{"formula": "beta-Mg2P2O7", "xc": "HSE06 hybrid DFT", "calculated Eg [eV]": 7.49}